First-principles data

Within r2SCAN, rhombohedral Co1 Pd1 in R3̄m is found to have a density of states within about 0.2 eV of the Fermi level of 0.993 states/eV per atom, a mean Fermi velocity of 3.906 10⁵ m/s, a spin polarisation near the Fermi level of -74.35 % and a largest spin moment on one atom of 2.115 μB. In experiments on Co1 Pd1 (phase not stated), the ordered moment is 1.97 μB (for Co, neutron diffraction).
Within LDA, trigonal S4 Te2 V2 Zr1 in P3̄m1 (constrained to the Hf₂ZrS₄Te₂ lattice) is found to have a calculated band gap of 0.0 eV.
Within r2SCAN, Ga3Al3N5P in Pmm2 (-1.5% uniaxial strain along [010]) (remark: doubtful: the average over energy may be far from the value at the Fermi level itself, and can even change the other way) is found to have a density of states within about 0.4 eV of the Fermi level of 0.032 states/eV per atom.
tetragonal Ce1 Cu2 Si2 in I4/mmm (P = 4 GPa) was studied in PBEsol, where its lowest optical phonon at the zone centre (negative if imaginary) equals 91.33 cm⁻¹.